First-principles data

| Compound | System | Theory | Remark | Result |
|---|---|---|---|---|
| a-B0.7Ga0.3O1.29N0.14 in contact with GaAs | - | r2SCAN with hybrid band edges | a learned potential made the glass; this method failed its lab check | electron barrier 2.097 eV; hole barrier 3.828 eV |
| NiAl(110) on Na2S(111) | - | r2SCAN+rVV10 | - | shortest distance across 2.42 Å; interface dipole 2.00 eV |
| BL CrSiTe3 | - | r2SCAN+rVV10 | this method failed a lab check: work of separation | work of separation 0.274 J/m² |
| amorphous BLaO3 on 4H-SiC | - | r2SCAN | a learned potential made the glass | insulator density 4.724 g/cm³; insulator's optical permittivity 3.303 |
| P63/mmc AuSn(10-10) on C2/m MgMoO4(110) | - | r2SCAN+rVV10 | this method failed a lab check: work of separation | work of separation 0.30 J/m² |
| film of ScSb(100) on tetragonal PbTiO3(210) | - | r2SCAN+rVV10 with HSE06 band edges | this method failed a lab check: a barrier's change between two metals on one substrate | electron barrier 0.38 eV; hole barrier 2.48 eV |
| I-42d CdSnAs2(101) on I-42d CdSnP2(101), fit 3 | - | r2SCAN+rVV10 with HSE06 band edges | not checked against measurements | valence offset (film less substrate) 0.46 eV; conduction offset (film less substrate) -0.55 eV |
| SrSnO3/BaxSr1−xHfO3 (x = 0.5) heterojunction, (001) orientation, at the in-plane lattice constant of SrSnO3 | - | a dielectric-dependent hybrid + spin-orbit coupling | this method failed a lab check: barrier for electrons | electron barrier from the first layer into the second 1.947 eV |
| crystalline TiN in contact with a-HfO2, interfacial oxygen 4.5 nm⁻² | - | r2SCAN | a learned potential made the glass | work function of the parted electrode 6.267 eV |
| TiCoSb(100)/SnO(001) heterojunction | - | r2SCAN+rVV10 with HSE06 band edges | - | valence offset (film less substrate) -0.40 eV; conduction offset (film less substrate) 0.76 eV |
| orthorhombic BaTiO3(010)/LaTaO4(100) heterojunction | - | r2SCAN+rVV10 with HSE06 band edges | - | valence offset (film less substrate) 0.22 eV; conduction offset (film less substrate) -1.27 eV |
| AgGaTe2(110)/InAs(110) heterojunction | - | r2SCAN+rVV10 | not checked against measurements | valence offset (film less substrate) 0.18 eV; conduction offset (film less substrate) 0.77 eV |
| Ca on Ga2AsP(110) | - | r2SCAN with HSE06 band edges | this method failed a lab check: a barrier's change between two contacts on one III–V crystal; this method failed a lab check: a barrier's change between two nitrides or other such compounds on Si or Ge | electron barrier 0.92 eV; hole barrier 0.89 eV |
| V8N(100) on TiIr3(100) | - | r2SCAN+rVV10 | - | work of separation 6.56 J/m²; shortest distance across 2.36 Å; contact potential -0.20 eV |
| 1L-h-BN on a NiSi2(111) electrode | - | r2SCAN+rVV10 with HSE06 band edges | - | electron barrier 3.145 eV; hole barrier 2.476 eV |
| Ga(010) coating on calcium hexaboride-type LaB6(111) | - | r2SCAN+rVV10 | - | work of separation 1.38 J/m²; work of adhesion (at most twice the metal's surface energy) 1.38 J/m²; spacing 1.89 Å |
| ScNi on Ge(111) | - | r2SCAN with HSE06 band edges | this method failed its lab check | electron barrier 0.30 eV; hole barrier 0.35 eV |
| Mo(110) coating on andalusite-type Al2SiO5(101) | - | r2SCAN+rVV10 with HSE06 band edges | - | electron barrier 2.48 eV |
| Pd(111) on NiSi2(111) (fluorite structure) | - | r2SCAN+rVV10 | - | spacing 1.76 Å |
| film of ThRh3(100) on MgB4(101) | - | r2SCAN+rVV10 with HSE06 band edges | this method failed a lab check: a barrier's change between two metals on one substrate | electron barrier 0.82 eV; hole barrier -0.14 eV |
| platinum contact on GaAs, Pt(001)/GaAs(001), with carbon on the arsenic site at the interface | 1.56×10¹⁴ atoms/cm² | r2SCAN | an idealized interface; this method failed its lab check on Si and Ge | energy relative to the main interface site (in place of As, in the interior of GaAs) 0.71 eV; energy relative to the main interface site (in place of As, in the eighth atomic layer of GaAs) 0.62 eV; energy relative to the main interface site (in place of As, in the fourth atomic layer of GaAs) 0.40 eV; energy relative to the main interface site (in place of As, in the second atomic layer of GaAs) 0.00 eV |
| Zr2Rh on SiGe(110) | - | r2SCAN with HSE06 band edges | this method failed its lab check | electron barrier 0.75 eV; hole barrier 0.28 eV |
| TiAl3(001) on BaNb2O6(021) | - | r2SCAN+rVV10 | this method failed a lab check: work of separation | work of separation 1.06 J/m² |
| Ge substituting for Ga at the Pd(001)/GaN(0001) interface | 1.42×10¹⁴ atoms/cm² | HSE06 | the cell has a built-in field; a lone dopant may differ; an idealized interface; the same calculation in r2SCAN failed its lab check on Si and Ge | electron barrier 1.71 eV; hole barrier 1.48 eV |